Crystal & Space group & Method & Result \\
\hline
cesium protactinium selenide Cs3PaSe4 & Cmmm & r²SCAN+rVV10 & Pa-site V_zz -31.7 ×10²¹ V/m²; EFG asymmetry parameter η at the Pa site 0.79 \\
TlSmGeS4 & P21/m & r²SCAN+rVV10 & Tl-site V_zz 5.79 ×10²¹ V/m²; EFG asymmetry parameter η at the Tl site 0.03; Ge-site V_zz -2.94 ×10²¹ V/m²; EFG asymmetry parameter η at the Ge site 0.07; modulus of the germanium nuclear quadrupole coupling e²Qq/h 13.9 MHz; position of the highest-frequency peak in the germanium NQR spectrum 2.32 MHz \\